At the MACE-MPA-0 (machine-learned potential) level, Nb$_4$Rh$_4$Ga$_2$BiSb [I$\bar{4}$] (remark: without LO-TO splitting) shows a highest zone-center phonon frequency of 223 cm⁻¹.
At the MACE-MPA-0 (machine-learned potential) level, YTiS [P4/nmm] shows an elastic constant C44 of 43.88 GPa and a Poisson's ratio (Hill average) of 0.253.
At the r2SCAN level, BaIr$_2$Sb$_2$ [I4/mmm] shows a volume of 25.0 Å³ per atom.
At the HSE06+D3 level, RbH$_2$I [Pmmn] (on the lattice of CsH2I) shows a calculated band gap of 5.21 eV.